Task: estimate the HSE06 with spin–orbit coupling result for hole carriers in double perovskite Ba₂CaMoO₆.
Answer: Seebeck coefficient α for a doping density of 1e+18/cm³ at 300 K 755 μV K⁻¹, Seebeck coefficient α for a doping density of 1e+19/cm³ at 300 K 557 μV K⁻¹, Seebeck coefficient α for a doping density of 1e+20/cm³ at 300 K 360 μV K⁻¹ and Seebeck coefficient α for a doping density of 1e+21/cm³ at 300 K 173 μV K⁻¹

Task: estimate the HSE06 with spin–orbit coupling result for electron transport in beta-calcium pentafluoroaluminate.
Answer: Seebeck coefficient α for a doping density of 1e+18/cm³ at 300 K -420 μV K⁻¹, Seebeck coefficient α for a doping density of 1e+19/cm³ at 300 K -228 μV K⁻¹ and Seebeck coefficient α for a doping density of 1e+20/cm³ at 300 K -75 μV K⁻¹

Task: estimate the HSE06 with spin–orbit coupling result for electron transport in CsBr₃ (cesium tribromide) (No. 62) (remark: The electrons are so heavy that they may hop rather than move in bands, which the calculation assumes).
Answer: Seebeck coefficient α for a doping density of 1e+18/cm³ at 300 K -736 μV K⁻¹, Seebeck coefficient α for a doping density of 1e+19/cm³ at 300 K -537 μV K⁻¹, Seebeck coefficient α for a doping density of 1e+20/cm³ at 300 K -340 μV K⁻¹ and Seebeck coefficient α for a doping density of 1e+21/cm³ at 300 K -149 μV K⁻¹

Task: estimate the r²SCAN with spin–orbit coupling result for holes in HoCuPb (P63mc) (remark: The undoped crystal's own electrons and holes change the coefficient by 10 μV/K or more up to 10²⁰ per cm³ at 300 K, up to 10²⁰ at 600 K and up to 10²¹ at 900 K, and the second set's often at heavier doping and lower temperature too. Those values, of which some even have their sign reversed, hang on the overlap, and on giving electrons and holes the same relaxation time. r2SCAN can close a real gap. In the DFT code and without spin-orbit coupling, HSE06 gives these bands no gap).
Answer: Seebeck coefficient α for a doping density of 1e+18/cm³ at 300 K -15 μV K⁻¹, Seebeck coefficient α for a doping density of 1e+19/cm³ at 300 K -15 μV K⁻¹, Seebeck coefficient α for a doping density of 1e+20/cm³ at 300 K -15 μV K⁻¹ and Seebeck coefficient α for a doping density of 1e+21/cm³ at 300 K 6 μV K⁻¹

Task: estimate the HSE06 with spin–orbit coupling result for electron transport in ordered Cd₀.₇₅Zn₀.₂₅Te (No. 215).
Answer: Seebeck coefficient α for a doping density of 1e+18/cm³ at 300 K -209 μV K⁻¹ and Seebeck coefficient α for a doping density of 1e+19/cm³ at 300 K -69 μV K⁻¹

Q: What does HSE06 with spin–orbit coupling give for hole carriers in AlCu₂GaS₄ (No. 82)?
A: The Seebeck coefficient α for a doping density of 1e+18/cm³ at 300 K is 534 μV K⁻¹, the Seebeck coefficient α for a doping density of 1e+19/cm³ at 300 K is 342 μV K⁻¹, the Seebeck coefficient α for a doping density of 1e+20/cm³ at 300 K is 183 μV K⁻¹ and the Seebeck coefficient α for a doping density of 1e+21/cm³ at 300 K is 84 μV K⁻¹.

Q: What does HSE06 with spin–orbit coupling give for hole carriers in AgAlF₆Zn (No. 163) (remark: The holes are so heavy that they may hop rather than move in bands, which the calculation assumes)?
A: The Seebeck coefficient α for a doping density of 1e+18/cm³ at 300 K is 806 μV K⁻¹, the Seebeck coefficient α for a doping density of 1e+19/cm³ at 300 K is 607 μV K⁻¹, the Seebeck coefficient α for a doping density of 1e+20/cm³ at 300 K is 408 μV K⁻¹ and the Seebeck coefficient α for a doping density of 1e+21/cm³ at 300 K is 209 μV K⁻¹.

Task: estimate the HSE06 with spin–orbit coupling result for electron transport in CaO₇Si₂Zr (No. 5).
Answer: Seebeck coefficient α for a doping density of 1e+18/cm³ at 300 K -662 μV K⁻¹, Seebeck coefficient α for a doping density of 1e+19/cm³ at 300 K -464 μV K⁻¹, Seebeck coefficient α for a doping density of 1e+20/cm³ at 300 K -272 μV K⁻¹ and Seebeck coefficient α for a doping density of 1e+21/cm³ at 300 K -109 μV K⁻¹

Q: What does HSE06 with spin–orbit coupling give for holes in NaAuF4 (I4/mcm)?
A: The Seebeck coefficient α for a doping density of 1e+18/cm³ at 300 K is 755 μV K⁻¹, the Seebeck coefficient α for a doping density of 1e+19/cm³ at 300 K is 557 μV K⁻¹, the Seebeck coefficient α for a doping density of 1e+20/cm³ at 300 K is 362 μV K⁻¹ and the Seebeck coefficient α for a doping density of 1e+21/cm³ at 300 K is 186 μV K⁻¹.

Task: estimate the HSE06 with spin–orbit coupling result for electron transport in Ca₃GeN₃ (No. 148).
Answer: Seebeck coefficient α for a doping density of 1e+18/cm³ at 300 K -467 μV K⁻¹, Seebeck coefficient α for a doping density of 1e+19/cm³ at 300 K -272 μV K⁻¹, Seebeck coefficient α for a doping density of 1e+20/cm³ at 300 K -104 μV K⁻¹ and Seebeck coefficient α for a doping density of 1e+21/cm³ at 300 K -22 μV K⁻¹

Q: What does r²SCAN with spin–orbit coupling give for hole carriers in V₂O₅ (vanadia) (No. 12)?
A: The Seebeck coefficient α for a doping density of 1e+18/cm³ at 300 K is 740 μV K⁻¹, the Seebeck coefficient α for a doping density of 1e+19/cm³ at 300 K is 542 μV K⁻¹, the Seebeck coefficient α for a doping density of 1e+20/cm³ at 300 K is 345 μV K⁻¹ and the Seebeck coefficient α for a doping density of 1e+21/cm³ at 300 K is 162 μV K⁻¹.

Q: What does r²SCAN with spin–orbit coupling give for electrons in Ga3AlN4 (Pm)?
A: The Seebeck coefficient α for a doping density of 1e+18/cm³ at 300 K is -302 μV K⁻¹, the Seebeck coefficient α for a doping density of 1e+19/cm³ at 300 K is -127 μV K⁻¹ and the Seebeck coefficient α for a doping density of 1e+20/cm³ at 300 K is -34 μV K⁻¹.